1. monoclinic InAlGa2P3As (space group Pm): AM05 energy of mixing from InGa3P3As and InAl3P3As in the Amm2 structure -0.341 meV/atom